{"formula": "V_O defect in amorphous InGaZnO₄ with a low density of 4.75 g/cm³", "case": "S3 (168-atom structural model)", "xc": "HSE06 + transition-state theory with r2SCAN prefactors", "remark": "a learned potential made the glass; not checked against measurements", "log D (base 10, D in cm²/s) at 100 °C with E_F pinned at the CBM and trapping in the 0 charge state": -26.2, "log D (base 10, D in cm²/s) at 200 °C with E_F pinned at the CBM and trapping in the 0 charge state": -20.6, "log D (base 10, D in cm²/s) at 300 °C with E_F pinned at the CBM and trapping in the 0 charge state": -17.0, "log D (base 10, D in cm²/s) at 400 °C with E_F pinned at the CBM and trapping in the 0 charge state": -14.4}